DFT results

Crystal & Space group & Functional & Remark & Result \\
\hline
Nd2Be2GeO7 & P-421m & r2SCAN meta-GGA & 4f moments left out & magnetization M 0.0 Bohr magnetons per atom \\
LaIn4 & Imma, no. 74 & r2SCAN+rVV10, for its lowest face & - & surface energy γ 0.84 J/m²; work function 3.90 eV \\